Simulation summary

Pca2_1 ZrO2 (010) slab in vacuum (6 cation layers), polar axis [001], Cl-substituted surfaces, 1 O per 27 Å² on each face exchanged for 2 Cl apiece
functional: r²SCAN+rVV10
remark: not checked against measurements
interlayer relaxation between cation layers 1 and 2 relative to the bulk (numbered from the surface, averaged over both faces): -0.6 %
interlayer relaxation between cation layers 2 and 3 relative to the bulk (numbered from the surface, averaged over both faces): 0.2 %
interlayer relaxation between cation layers 3 and 4 relative to the bulk (numbered from the surface, averaged over both faces): -0.3 %

M-phase (P21/c) HfO2 (100) film with 7 layers of metal ions and vacuum on both sides, bare surfaces
functional: r²SCAN+rVV10
remark: this method missed its lab check
percent change in the distance between cation planes 1 and 2 with respect to the bulk (counting from the side with the higher vacuum level): -2.3 %
percent change in the distance between cation planes 2 and 3 with respect to the bulk (counting from the side with the higher vacuum level): 0.2 %
percent change in the distance between cation planes 3 and 4 with respect to the bulk (counting from the side with the higher vacuum level): -0.2 %
percent change in the distance between cation planes 4 and 5 with respect to the bulk (counting from the side with the higher vacuum level): 0.0 %
percent change in the distance between cation planes 5 and 6 with respect to the bulk (counting from the side with the higher vacuum level): -1.5 %
percent change in the distance between cation planes 6 and 7 with respect to the bulk (counting from the side with the higher vacuum level): -1.7 %